[LAK on r2SCAN geometries] a-InZnO (In:Zn = 1:1), O atom (bonded to 2 In and 2 Zn; 3.53 Å from the defect) at an O vacancy (charge 0; the missing O was bonded to 3 In and 1 Zn; nearest metals Zn at 1.9 Å, In at 2.1 Å, In at 2.2 Å, In at 2.7 Å and Zn at 3.3 Å) (remark: such values missed their lab check; a learned potential made the glass; the structure isn't a minimum in HSE06; it may ionize in a larger cell): quadrupole coupling C_Q of ¹⁷O = -1.55 MHz
[HSE06 on r2SCAN geometries] a-InZnO (In:Zn = 2:1), In atom (bonded to 5 O; 3.90 Å from the defect) at interstitial H (charge -1; as H on metal; nearest metals Zn at 1.7 Å, In at 2.0 Å, Zn at 2.7 Å, In at 2.8 Å and In at 3.2 Å) (remark: such values missed their lab check, which had only other elements; a learned potential made the glass; usually not the lowest form at this charge): quadrupole coupling C_Q of ¹¹⁵In = -216 MHz
[RPBE ΔSCF on r2SCAN+rVV10 geometries] bare Co(0001), surface Co atom (bonded to H and 9 Co; level with the adsorbate-free surface's top heavy atom; one of 3 alike) beside adsorbed atomic H, coverage 1.19 per nm² (remark: about the mean of a spin-split line): core-level Co 2p3/2 binding-energy shift (relative to the substrate's own line) = -0.14 eV
[optB88-vdW//rev-vdW-DF2] CH3NH2_ads → CH3NH_ads + H_ads on silicon-terminated CoSi2(111) (remark: the same calculation in rev-vdW-DF2 missed its lab check): activation barrier from the adsorbed reactant = 0.96 eV, energy of the transition state relative to the gas-phase reactant = -0.19 eV
[CCSD(T)//ωB97X-D3(BJ)] dissociative electron ionisation of an isolated BHF2 molecule giving neutral BHF, F⁺ and 2 outgoing electrons (remark: not checked against measurements): thermochemical threshold energy at 0 K = 24.74 eV
[PBEsol] Sc3Ni4Si4 [Immm], r2SCAN-relaxed structure, a < b < c: ballistic conductance per area (across the (111) plane) = 0.403 ×10¹⁵ S/m²
[r2SCAN] Re [P63/mmc], Mo replacing Re at the I2 fault, (0001) plane, (remark: not checked against measurements): segregation energy (on the site nearest the fault plane, negative if bound) = -0.226 eV
[PBEsol on r2SCAN+rVV10 geometries] (100)-oriented TiO2/SnO2 superlattice in the rutile structure, 1 and 1 cation planes in turn, stress-free, space group Cmm2, the ideal rutile cell's axes (remark: not checked against measurements): mean Born effective charge of Sn along a = 5.03 e, mean Born effective charge of Sn along b = 5.03 e, mean Born effective charge of Sn along c = 4.39 e, mean Born effective charge of Ti along a = 4.97 e, mean Born effective charge of Ti along b = 4.97 e, mean Born effective charge of Ti along c = 7.05 e
[HSE06-D3(BJ)//r2SCAN+rVV10] unpassivated GaN(10-10) surface, reaction HfCl4 → HfCl3* + Cl* (dissociative adsorption), A = 0.99 nm² per surface cell (remark: r2SCAN+rVV10 missed its lab check on barriers): activation barrier (from the adsorbed state) = 0.34 eV, transition-state energy (relative to the separated reactants) = -4.03 eV, reverse barrier = 0.01 eV
[harmonic transition-state theory on optB88-vdW//rev-vdW-DF2] the reaction Al(N(CH3)2)2(acac)* → Al(N(CH3)2)(acac)* + N(CH3)2* on Al/Ir-terminated IrAl(110), acac: acetylacetonate (remark: the same calculation in rev-vdW-DF2 missed its lab check on barriers): log10 of the forward rate constant in s⁻¹ (200 °C) = 5.8, log10 of the forward rate constant in s⁻¹ (300 °C) = 7.2, log10 of the forward rate constant in s⁻¹ (400 °C) = 8.1, log10 of the backward rate constant in s⁻¹ (300 °C, per site at unit coverages) = 1.0, log10 of the reaction probability per collision from the gas (300 °C) = 0.0
[r2SCAN] Si [Fd-3m], (111) cleavage through a layer of substitutional Sn on Si sites, Γ_Sn = 1.95 nm⁻² (1 per 4 primitive 2D cells), cell charge q = 0, cleaved between atomic planes spaced by 2.36 Å (remark: not checked against measurements): change in the rigid work of separation per Sn atom (from the pure crystal's) = -0.38 eV, peak traction (in rigid separation) = 21.3 GPa, relative change in the peak traction (from the pure crystal's) = -4.4 %
[PBEsol + transition-state theory with r2SCAN vibrations] OsSi [Pm-3m], 0.2 atomic percent excess osmium (remark: the same calculation in r2SCAN missed its lab check on diffusion in compounds; a lower path may exist): Arrhenius activation energy at 300 °C of the net-transport (not tracer) diffusivity of Os = 2.96 eV, log10 of the net-transport (not tracer) diffusivity of Os in cm²/s at 100 °C = -45.8, log10 of the net-transport (not tracer) diffusivity of Os in cm²/s at 300 °C = -31.8, log10 of the net-transport (not tracer) diffusivity of Os in cm²/s at 400 °C = -27.9
[ωB97M-V//ωB97X-D3(BJ)] gas-phase dissociation WCl5(SMe)⁻ → WCl5 + SMe⁻ (remark: not checked against measurements; far from the other functionals): dissociation energy at 0 K = 3.54 eV
[r2SCAN] L12 NbRh3 (remark: not checked against measurements): share of the Fermi surface area (closed hole pockets) = 54 %, share of the Fermi surface area (closed electron pockets) = 46 %
[r2SCAN] B19 AuCd [Pmma] (remark: not checked against measurements): ballistic conductance per area (across the (001) plane) = 0.778 ×10¹⁵ S/m², ballistic conductance per area (across the (100) plane) = 0.815 ×10¹⁵ S/m², ballistic conductance per area (across the (010) plane) = 0.809 ×10¹⁵ S/m², ballistic conductance per area (across the (110) plane) = 0.810 ×10¹⁵ S/m², ballistic conductance per area (across the (101) plane) = 0.814 ×10¹⁵ S/m², ballistic conductance per area (across the (011) plane) = 0.790 ×10¹⁵ S/m²
[optB88-vdW//rev-vdW-DF2] reaction Ru(dmpd)2(g) + 3 H2(g) → Ru(s) + 7 C2H4(g), dmpd: 2,4-dimethylpentadienyl (remark: this method missed its lab check, putting depositions too far uphill): electronic reaction energy = 2.26 eV, reaction free energy with each gas at 1 bar (200 °C) = -0.64 eV, reaction free energy with each gas at 1 bar (300 °C) = -1.27 eV, reaction free energy with each gas at 1 bar (400 °C) = -1.88 eV